Computed values

The point defect Pt_V in L12 Co3V (1/8 substitution) was studied in r2SCAN, where its substitution energy equals 2.24 eV.
The point defect Bi_Sn in ZnSnMg2O4 (Pm) (1/4 substitution) was studied in PBEsol, where its substitution energy equals 1.40 eV.
The point defect Ga_Pb in PbRb4Br6 (R-3c) (1/4 substitution) was studied in r²SCAN+rVV10, where its substitution energy equals 1.41 eV.
Within TM, Ge substituting for In in chalcopyrite AgInS2 (I-42d) (1 in 8) is found to have a substitution energy of 1.44 eV.
The point defect Ir_Ru (next to 4 Al, 6 Ru and 4 Ta) in Al4Ru5Ta (P4/mmm) (1/20 substitution) was studied in HSE06, where its substitution energy equals -0.48 eV.
The point defect Cu_Hg (site 3 of 3) in Zn3Hg3SeTe5 (Pm) (1/6 substitution) was studied in r2SCAN, where its substitution energy equals 0.42 eV.
Within r2SCAN, the point defect Au_Cu (site 1 of 2) in GaZnCu6 (P-6m2) (1/18 substitution) is found to have a substitution energy of 0.04 eV.
Within rMS-RPBEl, the point defect Au_Pt in L12 InPt3 (Pm-3m) (1/24 substitution) (remark: doubtful: it includes the strain energy of another functional's geometry) is found to have a substitution energy of 0.28 eV.
Sb substituting for Si in Pd3Ni3GeSi2 (P31m) (1 in 6) was studied in WC (remark: doubtful: it includes the strain energy of another functional's geometry), where its substitution energy equals 1.20 eV.
Within r2SCAN, Ca substituting for La in MgLaIr2Ge2 (P-3m1) (1 in 6) is found to have a substitution energy of 0.89 eV.
Within SOGGA, Zn substituting for Ga (site 2 of 2) in Ga3Al5P8 (Amm2) (1 in 6) (remark: doubtful: it includes the strain energy of another functional's geometry) is found to have a substitution energy of 1.14 eV.
The point defect Sn_As (site 2 of 2) in Ga6P3As2Sb (Cm) (1/6 substitution) was studied in r²SCAN+D3(BJ) (remark: doubtful), where its substitution energy equals 1.79 eV.
The point defect In_Hf in SnHfSe4 (P-3m1) (1/4 substitution) was studied in MACE-MPA-0+D3(BJ) (machine-learned potential), where its substitution energy equals 3.37 eV.
The point defect N_S (next to 1 Cu, 1 Mn and 2 Zr) in ZrMnCuS4 (Imma) (1/16 substitution) was studied in HSE06 (remark: doubtful: it includes the strain energy of another functional's geometry), where its substitution energy equals 1.79 eV.
The point defect Mg_Zn in Zn2HgCdTe4 (Pmm2) (1/8 substitution) was studied in MS0 (remark: doubtful: it includes the strain energy of another functional's geometry), where its substitution energy equals -1.05 eV.
S substituting for Cl in Ba3SiCl2 (Immm) (1 in 10) was studied in PBEsol (remark: doubtful: it relaxed to a cell whose proportions differ from the given one's by over 8%), where its substitution energy equals 0.15 eV.
Within HSE06+D3(BJ), the point defect As_Te (site 1 of 4) in TiHfSe2Te2 (P3m1) (1/12 substitution) is found to have a substitution energy of 0.83 eV.
Within HSE06, the point defect Te_P in Ag2SrBaP2 (P-3m1) (1/8 substitution) (remark: doubtful: it includes the strain energy of another functional's geometry) is found to have a substitution energy of 0.05 eV.
The point defect Ga_Sn in SnPd6Te2 (Cm) (1/4 substitution) was studied in PET-OMat-S (machine-learned potential), where its substitution energy equals 0.06 eV.
Within r2SCAN, Ru substituting for Fe in FeSb4 (C2) (1 in 6) is found to have a substitution energy of -1.18 eV.
Within rVV10, the point defect Rh_Ge in chalcopyrite ZnGeP2 (1/10 substitution) (remark: doubtful: it includes the strain energy of another functional's geometry) is found to have a substitution energy of 0.69 eV.
Within r²SCAN+D4, the point defect S_Se in Th2N2Se (P-3m1) (1/6 substitution) (remark: doubtful: it includes the strain energy of another functional's geometry) is found to have a substitution energy of -0.41 eV.
The point defect I_Se (site 2 of 4) in KAsSe2 (Cc) (1/16 substitution) was studied in PBEsol, where its substitution energy equals 0.28 eV.
Within LDA, Si substituting for P in Ag5PO4Se (P4/nmm) (1 in 4) (remark: doubtful: it includes the strain energy of another functional's geometry) is found to have a substitution energy of -0.20 eV.
Within optB88-vdW, the point defect Ru_Fe in Ga3Fe (P4_2/mnm) (1/8 substitution) (remark: doubtful: it includes the strain energy of another functional's geometry) is found to have a substitution energy of -0.35 eV.
The point defect Hg_Ga in TlSe-type GaInSe2 (I4/mcm) (1/8 substitution) was studied in r2SCAN, where its substitution energy equals 1.84 eV.
Within mBEEF, the point defect Ta_Hf in MoNb2Hf (F-43m) (1/8 substitution) (remark: doubtful: it includes the strain energy of another functional's geometry) is found to have a substitution energy of -0.36 eV.
Cd substituting for Al (site 6 of 10) in AgAl5 (P3m1) (1 in 40) was studied in PBEsol, where its substitution energy equals 0.56 eV.
Within r²SCAN+rVV10, the point defect Ba_Y (site 1 of 2) in cubic Y2O3 (1/16 substitution) is found to have a substitution energy of 5.74 eV.
The point defect Sn_In (site 2 of 3) in In5Pt (Fmmm) (1/20 substitution) was studied in r2SCAN (remark: doubtful), where its substitution energy equals 0.41 eV.
Co substituting for Pd in BaPdZn2 (Cmcm) (1 in 8) was studied in r2SCAN, where its substitution energy equals 2.03 eV.
The point defect F_N (site 2 of 2) in Al4Zr8CN3 (P-3m1) (1/9 substitution) was studied in HSE06, where its substitution energy equals 1.32 eV.